isolated slab with 6 metal-atom layers built from bulk P21/c ZrO₂ in the (1̄11) orientation, 1 Zr replaced by Be in the middle of the film, with 1 O vacancy, per 44 Å² cell, no adsorbates; r2SCAN+rVV10 (remark: not checked against measurements); solution energy (taking up wurtzite BeO and giving off monoclinic ZrO2): 3.238 eV per Be; magnitude of the change on doping in the vacuum-level step: 0.31 eV
isolated slab with 6 metal-atom layers built from bulk ferroelectric Pca21 HfO₂ in the (100) orientation, polarization axis c, 1×2 in-plane supercell, no surface passivation, 1 Hf replaced by Be plus 1 O vacancy per 51 Å², substitution one cation layer below the outermost; r2SCAN on r2SCAN+rVV10 geometries (remark: not checked against measurements); solution energy (taking up wurtzite BeO and giving off monoclinic HfO2): 1.444 eV per Be; change on doping in the vacuum-level step (face near the dopants minus far face): 0.18 eV